Sn4SiGe3 in P3m1, no. 156, +1.5% equibiaxial strain in (0001) by GGA-PBEsol -> strain perpendicular to the (0001) plane -0.820 %
GeSiC2 in P-6m2, no. 187, -0.75% equibiaxial strain in (0001) by PBE+D3(BJ) -> strain perpendicular to the (0001) plane 0.010 %
MoW2S6 in P3m1, no. 156, -3% equibiaxial strain in (0001) by r2SCAN+D3(BJ) -> strain perpendicular to the (0001) plane 1.579 %
MgGeN2 in P3m1, +0.5% biaxial strain in the (0001) plane by GGA-PBE -> strain perpendicular to the (0001) plane -0.224 %
Mo2S2SeTe in P3m1, no. 156, -2.4% equibiaxial strain in (0001) by PBE+D3(BJ) -> strain perpendicular to the (0001) plane 0.941 %
ZnCd3S4 in P3m1, no. 156, -2.4% equibiaxial strain in (0001) by LDA -> strain perpendicular to the (0001) plane 2.046 %
Sn2CuAu in R3, no. 146, +1% equibiaxial strain in (0001) by r²SCAN -> strain perpendicular to the (0001) plane -0.614 %
Mo3WS7Se in P3m1, no. 156, +2% equibiaxial strain in (0001) by PBE+D3(BJ) -> strain perpendicular to the (0001) plane -0.663 %